Calculated properties

According to DFT-LDA, niobium iron antimonide (NbFeSb) (space group F-43m) (remark: without LO-TO splitting) has a top zone-centre optical mode of 277 1/cm.
At the PET-OMat-S (machine-learned potential) level, Y6AlC2Pb (space group P4/mmm) (ε_biax = -3% in the (001) plane) shows a volume of 22.3 Å3/atom.
According to DFT-LDA, SrFe2PbO6 (space group P4/mmm) (at 4 GPa) has a magnetic moment per atom of 0.62 μB/atom.
According to vdW-DF-C09, Ga2InSbAs2 (space group P3m1) has a bulk modulus K of 53 GPa.
At the GFN1-xTB (tight binding) level, SnSi3C4 (space group P-43m) (+1% biaxial strain in the (111) plane, other dimensions held) (remark: doubtful) shows a hole effective mass (harmonic mean over directions) of 1.093 m_e.
At the WC level, a 2D form of cobalt chloride (CoCl2) shows a magnetic moment per atom of 1.00 μB/atom.
At the GGA-PBEsol level, MnFe6Pt2Pd (space group P4mm) shows an electronic density of states near the Fermi level (within about 0.2 eV) of 0.889 states/eV per atom, a near-EF spin polarization of -13.76 % and a maximum site-projected spin moment of 2.889 Bohr magnetons.
According to GGA-PBEsol, Ti4CdAlC2 (space group P-6m2) (remark: doubtful: it includes the strain energy of another functional's geometry) has a formation energy from the elements of -0.67 eV/atom.
According to GGA-PBEsol, BaSrTi2O6 (space group Pmm2) (+1.5% uniaxial strain along [100]) has a strain energy Es of 2.002 meV/atom and an applied uniaxial stress (σ > 0 for tension) of 3.579 GPa.
According to GGA-PBEsol, Ti2CuZnSi4 (space group P-4m2) (ε_biax = +1.2% in the (110) plane) has a perpendicular strain ε⊥ along the (110) normal of -0.455 %.
At the PBE+U level, GdY2Ni3Ga (space group Cmcm) shows a magnetic moment per atom of 1.03 μB/atom.
According to PET-MAD-S 1.6 (machine-learned potential), Ti5WC3 (space group Cm) (shear strain of +2.25% between the [010] and [100] directions) has a strain energy Es of 2.285 meV/atom and a shearing stress of 2.474 GPa.